DFT results

| crystal | case | theory | remark | result |
|---|---|---|---|---|
| CH3OH adsorbed on Mo(110) precovered with 8.0 O per nm² | 1.12 nm² cell | r²SCAN+rVV10//rev-vdW-DF2 | the same calculation in rev-vdW-DF2 missed its lab check on clean surfaces | surface binding energy of the adsorbate, E_b (negative if bound) -1.06 eV; adsorption energy difference from the bare surface (positive if weaker) -0.09 eV |
| Ti(OiPr)4 adsorbed on bare Pd(111) | 0.61 intact molecules per nm² | rev-vdW-DF2 | the same calculation in r2SCAN+rVV10 missed its lab check | adsorption energy, negative when adsorption is favourable -1.90 eV |